| Formula | System | Functional | Remark | ZPE correction to the transition-state energy, relative to the separated reactants [eV] |
|---|---|---|---|---|
| amorphous HfO2 with 6.7 OH per nm² | reaction C4H11O3Si* + H2O → Si(nBu)(OH)3 + OH* at a full inhibitor layer of butyltrihydroxysilane (bound by Si(nBu)(OH)3 + OH* → SiC4H11O3* + H2O; 4.2 per nm²), 1.19 nm² cell | r²SCAN+rVV10 | one patch of a glass that a learned potential made; the reference surface relaxed to a lower form | 0.03 |